Simulation summary

| Compound | Symmetry | Case | Theory | Result | experiment |
|---|---|---|---|---|---|
| Pb₃ZrTi₂O₉ | Pm, #6 | - | DFT (LDA) | V/N 13 Å3/atom | - |
| BaSrFeH₆ | F4̄3m, #216 | - | DFT (LDA) | electron effective mass 1.40 m_0 | - |
| iron sesquisulfide (Fe₂S₃) | R3̄c, #167 | biaxial ε∥ = +0.8%, (0001) plane | DFT (PBE) | unit cell dimension a 5.882 Å; length of lattice vector c 13.90 Å; density 4.972 g/cm³; mean distance to the closest neighbouring atom 2.261 Å; shortest bond length from Fe to its first coordination sphere 2.261 Å; distance from iron to the furthest atom in its first coordination sphere 2.262 Å | unstrained Fe2S3 (phase not stated): density 4.3 g/cm³ (293 K) |
| Cd2HgSe3 | P3m1 | - | Stillinger-Weber (force field) | shear modulus (VRH average) 26.62 GPa; Young's modulus E in the Hill approximation 68.38 GPa; C11 91.34 GPa; C12 35.09 GPa; C13 32.21 GPa; C33 94.26 GPa | - |